DFT results

r²SCAN ΔSCF gives a Ga atom (with a share of the trapped electrons; neighbours O at 1.88, 1.94, 1.98 and 2.15 Å; nearest metal In at 2.59 Å; 2.0 Å from the defect) at an O vacancy holding one H (charge -1; as H on metal; the missing O was bonded to 1 In, 1 Ga and 2 Zn; nearest metals Zn at 1.9 Å, Zn at 2.0 Å, Ga at 2.0 Å, In at 2.2 Å and Zn at 2.8 Å) in amorphous 1:3:6 indium-gallium-zinc oxide (remark: not checked against measurements; a learned potential made the glass; it may ionize in a larger cell; metals trap two of the electrons, and in HSE06 such forms are almost never as stable as charge +1; without the cell's charged background, about 0.2 eV higher per unit of positive charge) a gallium 2p core-level binding energy minus its mean value in the film without defects of -0.77 eV.

HSE06 ΔSCF on r²SCAN geometries predicts that a Ga atom (neighbours O at 1.84, 1.86 and 1.89 Å; H at 1.56 Å; nearest metal Zn at 2.77 Å; 1.56 Å from the defect) at an O vacancy with one H 3.8 Å away (charge -1; as H on metal; the missing O was bonded to 2 Ga and 1 Zn; the metals nearest to the vacant site are Zn at 1.7 Å, Ga at 1.8 Å, Zn at 2.1 Å, Zn at 2.4 Å and Zn at 2.8 Å) in a-GaZnO (Ga:Zn = 1:2) (remark: not checked against measurements; a learned potential made the glass; metals trap two of the electrons, and in HSE06 such forms are almost never as stable as charge +1; without the cell's charged background, about 0.2 eV higher per unit of positive charge) has a gallium 2p core-level binding energy minus its mean value in the film without defects of -0.40 eV.